Calculated properties

r2SCAN run on Hf2Au [I4/mmm], on the lattice of Hf2Cu finished: lowest zone-centre optic mode frequency (negative when imaginary) = 106.4 1/cm
r2SCAN run on Mg₂SnSiO₆ [R3, rhombohedral] finished: lowest zone-centre optic mode frequency (negative when imaginary) = 203.5 1/cm
PET-MAD-S 1.6 (machine-learned potential) run on Ta₂NbWO₈ [Imm2, orthorhombic] finished: lowest zone-centre optic mode frequency (negative when imaginary) = 112.0 1/cm
r2SCAN run on GeSiC2 [P3m1] finished: lowest zone-centre optic mode frequency (negative when imaginary) = 214.0 1/cm
rev-vdW-DF2 run on ZnSnO₃ [R3m, rhombohedral], (0001) biaxial strain, ε = +2.4% finished: lowest zone-centre optic mode frequency (negative when imaginary) = 116.4 1/cm
rigid-ion Morse (force field) run on SrAl₂ZrO₆ [I-42m, tetragonal] finished: lowest zone-centre optic mode frequency (negative when imaginary) = -217.9 1/cm
SevenNet-0 (machine-learned potential) run on PbCaCd₂O₄ [P4/mmm, tetragonal] finished: lowest zone-centre optic mode frequency (negative when imaginary) = -177.5 1/cm
PBEsol run on ZnGeN₂ [R3m, rhombohedral], external pressure of 5 GPa finished: lowest zone-centre optic mode frequency (negative when imaginary) = 116.3 1/cm